Simulation summary

1. glassy In-Sn-Ge-O (cation ratio In:Sn:Ge = 70:25:5): r2SCAN+rVV10 (remark: a learned potential made the glass) density 6.64 g/cm³